Simulation summary

Ir4Zn3Al (#229), spin-orbit: if heavy
functional: the Boltzmann equation for a metal (on r2SCAN's electron-phonon coupling, with PBEsol's spin-orbit correction)
resistivity due to electron-phonon scattering at room temperature: 7.14 μΩ·cm
electrical resistivity due to phonon scattering at room temperature in the direction of highest conductivity (r²SCAN plus any spin-orbit coupling correction): 7.14 μΩ·cm
r2SCAN electrical resistivity anisotropy ratio (max/min, including any SOC correction): 1.00
electron mean free path λ at room temperature (r2SCAN, with any SOC correction): 13.4 nm
Drude momentum relaxation time of electrons at room temperature in r2SCAN, with any spin-orbit coupling correction included: 16.5 fs
ρ(300 K) for 8 nm × 8 nm wire (r2SCAN, SOC-corrected where applicable): 17.6 μΩ·cm

RhTiSbO6 (#102)
functional: r2SCAN meta-GGA
crystallographic density Dx: 6.22 g/cm^3
decomposition energy ΔEd (compound minus competing phases): 5 meV atom⁻¹
cohesion energy: 5.27 eV/atom

Mg3Zr9C2N10 (#65)
functional: r2SCAN, from the optical spectrum
conduction-electron plasma energy: 4.80 eV

InGeS (#166)
functional: r2SCAN+rVV10
V/N: 25.1 Å^3/atom

ScMgAl2(101) surface (#123)
functional: r2SCAN+rVV10
surface energy σ: 1.63 J/m^2

Mg2SbN(20-21) surface (#194)
functional: r2SCAN meta-GGA
surface energy σ: 0.95 J/m^2

Ca3Mg2Al4Si4P2 (#12)
functional: r2SCAN meta-GGA
decomposition energy ΔEd (compound minus competing phases): 22 meV atom⁻¹
cohesion energy: 3.90 eV/atom

Lu2ScO3 (Pmmn)
functional: r2SCAN meta-GGA
compression modulus: 128 GPa